Neutral Se_Cd (site 4 of 5) in Cd5Mg2Se2Te5 (#8) (42-atom host supercell) was studied in HSE06, where its calculated largest energy gap near the Fermi level equals 1.390 eV and its calculated gap between the highest occupied and lowest unoccupied levels equals 1.390 eV.